Computed values

| Compound | Space group | System | Theory | Remark | Result |
|---|---|---|---|---|---|
| tetragonal LaY₂AlC | P4/mmm | V_La⁰, 40-atom simulation cell | DFT-r2SCAN | - | density of states within about 0.4 eV of the Fermi energy 0.628 states/eV per atom |
| tetragonal Y₄Rh | I4̄2d | Pd_Rh, 1-in-6 replacement | DFT-PBEsol | - | density of states within about 0.4 eV of the Fermi energy 1.250 states/eV per atom; maximum local spin moment 0.001 μ_B; degree of spin polarisation around EF 0.02 % |
| hexagonal Zr₆FeSn₂ | P6̄2m | - | r²SCAN-L | - | density of states within about 0.4 eV of the Fermi energy 1.056 states/eV per atom |
| Sc4GaN3 | P63/mmc | S substituting for N (site 1 of 2), 4.17% S | r²SCAN+SOC | - | density of states within about 0.4 eV of the Fermi energy 0.218 states/eV per atom |
| tetragonal Mg₂Pd₉Au | P4/mmm | Ga_Au, 1-in-4 replacement | HISS | - | density of states within about 0.4 eV of the Fermi energy 0.525 states/eV per atom |
| tetragonal Cr₁₅Sb | I4₁/amd | distant pair | r²SCAN+rVV10 | - | density of states within about 0.4 eV of the Fermi energy 0.848 states/eV per atom |
| cubic VZn₇ | Fm3̄m | Mo_V, 1-in-4 replacement | r²SCAN-L | doubtful | density of states within about 0.4 eV of the Fermi energy 0.354 states/eV per atom |
| tetragonal Ca₂ZnSn | P4/mmm | Ca_Sn⁰, 32-atom simulation cell | HSE12s | - | density of states within about 0.4 eV of the Fermi energy 0.347 states/eV per atom |